First-principles data

## CuCaP2, (100)-oriented film, slab thickness of about 10 Å, indexed in the ordered cell, Ca atoms nearest the surface replaced with La
HSEsol results
vacuum work function: 4.12 eV

## GaRu2La5 [Fmmm], Y at the La position (YLa) (site 1 of 3), 1 out of 20
rev-vdW-DF2 results
density of states N(E) averaged over approximately E_F ± 0.4 eV: 0.869 states/eV per atom

## Au8Nb3Ta [Immm]
DFT (PBEsol) results
cell volume per atom: 16.8 A^3/atom

## La6CN2O3 [C2/m], neutral La vacancy (next to 2 C, 1 N and 3 O), 36-atom cell
WC results
density of states N(E) averaged over approximately E_F ± 0.4 eV: 0.245 states/eV per atom